First-principles data

[LDA] ilmenite-type MnGeO₃, In substitutional on Ge, site fraction 1/8 (remark: doubtful: it includes the strain energy of another functional's geometry): substitution energy = 0.77 eV
[GGA-PBE] ordered Sn₀.₅Ge₀.₅Se₀.₂₅Te₀.₇₅ (010) (Cm), 4.3 Å thick: mean nearest-neighbor separation = 2.768 Å, height difference between the highest and lowest nuclei in the film = 2.336 Å, shortest interatomic distance d_min = 2.592 Å
[GGA-PBE] NbMo (100) (Cmmm), 11.3 Å thick: mean nearest-neighbor separation = 2.713 Å, height difference between the highest and lowest nuclei in the film = 9.618 Å, shortest interatomic distance d_min = 2.636 Å
[HSE06] GaAlAs2 (P1): calculated largest E_g near the Fermi energy = 1.627 eV, calculated energy gap between occupied and unoccupied states = 1.627 eV